Q: What does hybrid DFT (HSE06) give for a P–vacancy defect pair (P$_\text{Si}$–v$_\text{C}$) in 4H-CSi in P6$_3$mc, No. 186 (4H polytype, charge +2, spin 1/2, on the quasi-cubic site of C and the quasi-cubic site of Si, about C3v symmetry, nucleus: P with 3 C at 1.81 Å, part of the defect and with the most spin) (remark: the isotropic part lacks core polarization)?
A: The eigenvalue of A(³¹P) closest to zero is 891 MHz, the middle principal phosphorus-31 HFC value by magnitude is 891 MHz and the ³¹P HFC A$_{zz}$ (principal value of largest magnitude) is 1336 MHz.

Q: What does dielectric-dependent range-separated hybrid r²SCAN give for Sn-site Zn in free-standing 1T-SnSe$_2$ single layer (remark: such values missed their lab check)?
A: The (0/2−) defect level above the top of the valence band is 1.85 eV, the (0/2−) defect level below the bottom of the conduction band is 0.51 eV and the vacuum-referenced (0/-2) charge transition level is -5.20 eV.

Q: What does ωB97X-D3(BJ) give for SiHCl$_3$ + SiH$_2$Cl$_2$ → SiHCl$_2$SiHCl$_2$ + HCl (silylation, gas phase)?
A: The reaction entropy ΔS$_r$ (298 K, 1 bar) is -12.5 J/(mol K) and the zero-point energy correction to the reaction enthalpy is -6.7 kJ/mol.

Task: estimate the r²SCAN-D4/SMD//B3LYP-D4 with no outer waters result for the aqueous conversion of [Hf(C3H2O4)2(H2O)3] (distorted pentagonal bipyramidal, singlet, ligand bound by 4 carboxyl O) to [Hf(C3H2O4)(C3H3O4)(OH)(H2O)2] (pentagonal bipyramidal, singlet, ligand bound by 4 carboxyl O, protonated at carboxyl O) (balanced by liquid water; ligand, in any protonation state: malonate) (remark: not checked against measurements).
Answer: change in standard Gibbs free energy at 25 °C 3.0 kJ/mol